Calculated properties

A neutral mercury-on-zinc antisite (Hg$_{\mathrm{Zn}}$) (site 2 of 4) in HgZn$_4$S$_2$Te$_3$ [Cm, no. 8] (supercell size: 30 atoms) was studied in hybrid DFT (HSE06), where its mean outward shift of the defect site's first shell of neighbours equals 0.152 Å and its largest shift of a host atom equals 0.160 Å.
Within DFT (r2SCAN), SrCaPt$_2$SiGe$_5$ [Amm2, no. 38] is found to have an energy of formation of -0.64 eV per atom.
LaSc2NO2 [P-3m1] was studied in SevenNet-l3i5 (machine-learned potential), where its shear modulus (Hill average) equals 72.68 GPa, its Young's modulus (Hill average) equals 187.2 GPa, its elastic constant C11 equals 263.7 GPa, its elastic constant C12 equals 105.4 GPa, its elastic constant C13 equals 102.6 GPa and its elastic constant C33 equals 192.0 GPa.
Within DFT (r2SCAN), Si$_4$C$_3$Sn [Cm, no. 8] is found to have a lattice constant a of 5.810 Å, a lattice constant b of 3.362 Å, a lattice constant c of 11.51 Å, a density of 4.004 g/cm³, a mean distance to the nearest neighbour of 1.984 Å and a mean distance from C to its nearest neighbour of 1.921 Å.
Within hybrid DFT (HSE06), the (0001) face of Fe [R$\bar{3}$m, no. 166] (film 13.5 angstroms in thickness) is found to have a density of states within about 0.2 eV of the Fermi level of 0.784 states/eV per atom.
Pd$_4$Cu [Fmmm, no. 69] was studied in MACE-MPA-0 (machine-learned potential), where its shear modulus (Hill average) equals 48.76 GPa, its Young's modulus (Hill average) equals 131.0 GPa, its elastic constant C11 equals 221.1 GPa, its elastic constant C12 equals 72.02 GPa, its elastic constant C13 equals 125.5 GPa and its elastic constant C33 equals 167.8 GPa.
Within hybrid DFT (HSE06), a neutral vacancy on the aluminum sublattice (V$_{\mathrm{Al}}$) (site 2 of 2) in Hf$_4$Ti$_2$Al$_3$C$_3$ [C2/c, no. 15] (supercell size: 24 atoms) is found to have a density of states within about 0.4 eV of the Fermi level of 0.351 states/eV per atom.
Within PBEsol+DMFT, the (100) face of WCo$_2$Ni [I$\bar{4}$m2, no. 119] (film 5.3 angstroms in thickness) is found to have a largest lasting moment of a d shell in the paramagnet of 1.402 μB, a largest instantaneous moment of a d shell of 1.800 μB and a mass enhancement of the quasiparticles of 3.333.